LaNi2Si (11-20) surface (R-3m, rhombohedral), 6.0 Å thick by DFT (PBEsol) → surface energy 1.6 J/m²
Mn2IrGe (F-43m), Sb substituting for Ge, 12.5% Sb by DFT (PBEsol) (remark: doubtful) → density of states within about 0.4 eV of the Fermi level 0.720 states/eV per atom, spin polarisation near the Fermi level 73.10 %, net spin moment of the cell 25.02 μB, largest spin moment on one atom 2.955 μB
ThCr2Si2-type SrCo2P2 (I4/mmm, tetragonal) by DFT (PBE) → net moment 0.1 μB per atom
Hf2ZrMoSe4Te4, two-dimensional structure by HSE06 hybrid DFT (remark: doubtful: this k-mesh is coarse for a metal) → work function 4.8 eV
ordered In0.5Ga0.5P0.5As0.5 (11-20) surface (R3m, rhombohedral), 6.1 Å thick by DFT (PBEsol) → electron affinity 4.8 eV
TiPN3 (Amm2, orthorhombic) by r2SCAN meta-GGA → lattice constant a 2.823 Å, lattice constant b 5.312 Å, lattice constant c 8.484 Å
Ge3Si3P4As2, S substituting for As (next to 2 Ge and 1 Si) in a sheet, sublattice concentration 1/6 by PET-OMat-S (machine-learned potential) → substitution energy -0.2 eV
hcp Cd (P63/mmc), (0001) surface, 7.9 Å film by DFT (PBEsol) → mean distance to the nearest neighbour 2.994 Å, distance between the film's outermost nuclei 5.445 Å, shortest distance between two atoms 2.994 Å
InP, film, in (110) orientation,, t ≈ 8 Å, outermost P atoms replaced with As by r2SCAN meta-GGA → electron affinity 3.8 eV
ordered In0.25Ga0.75S (P3m1, trigonal), neutral missing S atom (site 4 of 4), 32 atoms/cell by HSE06 hybrid DFT → computed widest gap near the Fermi level 0.893 eV, computed gap between filled and empty levels 0.893 eV
Cu2ScGaO4 (P-3m1, trigonal), Hg substituting for Sc, sublattice concentration 1/4 by PET-OMat-S (machine-learned potential) → substitution energy 9.2 eV
Hg3S2Se (010) surface (Cm, monoclinic), 6.3 Å thick by PBE+D3 → surface energy 0.4 J/m²
AgHF2 (11-20) surface (R-3m, rhombohedral), 3.7 Å thick by DFT-LDA (remark: doubtful: it includes the strain energy of another functional's geometry) → surface energy 0.3 J/m²
WAsBr (Pm, monoclinic), two-dimensional structure, 1 layer thick by PBE+D3(BJ) → energy of formation 0.2 eV per atom
wurtzite InN, Si substituting for N, sublattice concentration 1/18 by DFT-LDA → computed gap between filled and empty levels 0.000 eV
hafnon (HfSiO4) by r2SCAN meta-GGA → energy of formation -3.5 eV per atom [expt.: formation enthalpy = -2050.6 kJ/mol (hafnon (zircon structure), 298 K, drop solution calorimetry)]
cubic RbBH4 (001) surface (F-43m, cubic), 7.0 Å thick by PBE+D3 (remark: doubtful: it includes the strain energy of another functional's geometry) → surface energy 0.2 J/m²
AlNO4 (100) surface (P2_1, monoclinic), 11.6 Å thick by HSE06 hybrid DFT → computed smallest direct gap 3.797 eV
MnFe2Ni (P4/mmm), (110) surface, 3.4 Å film by PET-OMat-S (machine-learned potential) → surface energy 2.5 J/m²
TiFeCo2 (Fm-3m) by DFT (PBE) → energy of formation -0.2 eV per atom
ordered ZnSi0.75Ge0.25N2 (P1, triclinic) by DFT (PBE) → volume 11 Å³ per atom
TaGeSi (P3_212, trigonal), Al substituting for Si, 16.7% Al-doped by DFT (PBEsol) → lattice constant a 4.854 Å, lattice constant c 6.693 Å, mean distance from the doped site to its 10 nearest neighbours 2.746 Å, change in volume per atom 0.808 %
ordered Sn0.5Ge0.25Si0.25 (P3m1, trigonal) by DFT (PBEsol) → density of states within about 0.2 eV of the Fermi level 0.254 states/eV per atom
In2AlAs3 (100) surface (Imm2, orthorhombic), 8.4 Å thick by HSE06 hybrid DFT → ionization potential 5.5 eV